First-principles data

Q: What does SOGGA give for orthorhombic Ni7PtCu [Fmm2] (remark: doubtful: it includes the strain energy of another functional's geometry)?
A: The E_f is 0.00 eV per atom.

Q: What does MACE-MPA-0 (machine-learned potential) give for Ba5O4 [I4/m]?
A: The E_f is -2.26 eV per atom.

Task: estimate the BEEF-vdW result for hexagonal Zr2TiAl3 [P63/mmc] (remark: doubtful: it includes the strain energy of another functional's geometry).
Answer: E_f -0.44 eV per atom

Q: What does N12 give for tetragonal PtAuSn4 [P4/mmm] (remark: doubtful: it includes the strain energy of another functional's geometry)?
A: The E_f is -0.31 eV per atom.